Simulation summary

Q: What does r2SCAN give for tetragonal AlIn$_4$Mg$_3$Sr$_2$ [P$\bar{4}$m2]?
A: The formation energy is -0.34 eV/atom.

Q: What does r²SCAN+rVV10 give for (NH4)2Mg(SO4)2·6H2O [P21/c]?
A: The magnitude of the Mg quadrupole coupling constant is 3.47 MHz, the max. NQR freq. (Mg) is 0.984 MHz, the EFG V$_{zz}$ (S) is -0.65 ×10²¹ V/m², the quadrupole asymmetry parameter for sulfur is 0.58, the magnitude of the S quadrupole coupling constant is 1.09 MHz and the max. NQR freq. (S) is 0.576 MHz.

Task: estimate the r²SCAN+U result for Fe7(PO4)6 [P-1].
Answer: bulk elastic modulus 119 GPa

Q: What does r2SCAN give for Ni3Pt2 [P-1]?
A: The bulk elastic modulus is 220 GPa.